First-principles data

Calculations on Pm on Hg's site in MgHgZn2S4 (I-42m) (in the growth that favours it most) with r2SCAN with HSE06 band edges (remark: further charges may be stable) yield a formation energy with Fermi level in mid gap of 1.33 eV. With r2SCAN+rVV10 with HSE06 band edges, we obtain for Se vacancy in Cs2CdSn3Se8 (P212121) (site 4a at 0.03 0.87 0.46, in the growth that favours it most) (remark: further charges may be stable) a formation energy with Fermi level in mid gap of 0.71 eV. Calculations on Dy on Ca's site in CaAgSbTe3 (P21/m) (in the growth that favours it most) with r2SCAN+rVV10 with HSE06 band edges yield a formation energy with Fermi level in mid gap of 0.36 eV. Calculations on Ir on Mo's site in 2H-MoS2 (P63/mmc) (in the growth that favours it most) with r2SCAN+rVV10 with HSE06 band edges yield a formation energy with Fermi level in mid gap of 3.01 eV.